[r2SCAN+rVV10] a 5-atom Mn cluster on monolayer MoTe2, unreacted with the surface (remark: this method missed its lab check; rests on an intact structure that is metastable against reacting with the surface; its magnetic state differs between methods; the flat form isn't level): energy of the heaped or upright form less the flat-lying form = -0.35 eV
[HSE06+D3(BJ)//r2SCAN+rVV10] Ta cluster of 6 atoms on β-Si₃N₄(10-10) carrying 4.5 NH₂/nm² and 4.5 NH/nm², no reaction with the surface (remark: the same calculation in r2SCAN+rVV10 missed its lab check; rests on an intact structure that is metastable against reacting with the surface; the flat form isn't level): energy of the heaped or upright form less the flat-lying form = -4.87 eV
[DFT-PBEsol] a 3-atom Sb cluster on θ-TaN(0001), with a full layer of NH in the places of the next N, unreacted with the surface (remark: the same calculation in r2SCAN+rVV10 missed its lab check; an idealized termination): energy of the heaped or upright form less the flat-lying form = 0.20 eV
[HSE06+D3(BJ)//r2SCAN+rVV10] cluster of 4 Fe atoms on the clean rutile TiO₂(110) surface, no reaction with the surface (remark: the same calculation in r2SCAN+rVV10 missed its lab check; the program warned about an electronic state; depends on the slab's thickness): energy of the heaped or upright form less the flat-lying form = 0.38 eV
[HSE06+D3(BJ)//r2SCAN+rVV10] Mg_4/Si(100)-p(2×2), clean, asymmetric dimers, no reaction with the surface (remark: the same calculation in r2SCAN+rVV10 missed its lab check; may include a change of the surface itself; an atom lies within the surface): energy of the heaped or upright form less the flat-lying form = 1.56 eV
[DFT-PBEsol] 2-atom Ru cluster on hydroxylated monoclinic HfO₂(-111), with 2.3 terminal OH and 2.3 bridging OH per nm², no reaction with the surface (remark: the same calculation in r2SCAN+rVV10 missed its lab check; rests on an intact structure that is metastable against reacting with the surface): energy of the heaped or upright form less the flat-lying form = 0.95 eV